{"formula": "NiScP", "sg": "Pnma, No. 62", "xc": "DFT (r2SCAN)", "elastic constant (C11) [GPa]": 270, "elastic constant (C12) [GPa]": 93.6, "elastic constant (C13) [GPa]": 90.6, "elastic constant (C22) [GPa]": 283, "elastic constant (C23) [GPa]": 114, "elastic constant (C33) [GPa]": 273}
{"formula": "HfCuKF7", "sg": "Cmcm, No. 63", "xc": "DFT (r2SCAN)", "elastic constant (C44) [GPa]": 21.8, "elastic constant (C55) [GPa]": 14.1, "elastic constant (C66) [GPa]": 12.9}
{"formula": "gamma-Y2Si2O7", "sg": "P21/c", "xc": "DFT (r2SCAN)", "elastic constant (C11) [GPa]": 189, "elastic constant (C12) [GPa]": 114, "elastic constant (C13) [GPa]": 104, "elastic constant (C22) [GPa]": 268, "elastic constant (C23) [GPa]": 94.4, "elastic constant (C33) [GPa]": 218}
{"formula": "Ga2AuSr2", "sg": "C2/m, No. 12", "xc": "DFT (r2SCAN)", "elastic constant (C46) [GPa]": -1.5}